Compound & Symmetry & Functional & Remark & Formation energy from the elements [eV per atom] \\
\hline
ordered Ba$_{0.5}$Sr$_{0.5}$HfO$_{3}$ & Fm-3m & GGA-PBEsol & doubtful & -3.5 \\
Bi2CrMnO6 & C2/c & PBE+U & - & -1.9 \\